Calculated properties

Cs3TaSe4 (space group Pnma) | DFT-HSE06 | theoretical E_g 3.3 eV
cesium magnesium chromium fluoride (Cs₂MgCrF₆) (space group P4/mmm, #123) | r2SCAN+U | theoretical E_g 2.0 eV
silver iron chloride (AgFeCl₅) (space group P2₁/m, #11) | r2SCAN+rVV10 | mean atomic volume 28 Å^3/atom
ZrPtSn intermetallic (space group F4̄3m, #216) | r2SCAN+rVV10 | net spin moment 0.0 μ_B/atom
V2Ni3Si (space group R-3m) | DFT-r2SCAN | mean atomic volume 12 Å^3/atom
copper zinc gallium sulfide (CuZnGa₄S₈) (space group P1, #1) | DFT-r2SCAN | E_f -0.7 eV/atom
CoNiGe (space group P63/mmc) | DFT-r2SCAN | mass per unit volume 9.06 g/cm^3 | E_hull (compound itself excluded from the hull) 43 meV atom⁻¹ | cohesive energy 4.55 eV/atom | density of states at the Fermi level 0.24 per eV per atom
barium rhenium fluoride (BaReF₆) (space group R3̄m, #166) | DFT-r2SCAN | modulus of elasticity in shear 25 GPa | modulus of elasticity 65 GPa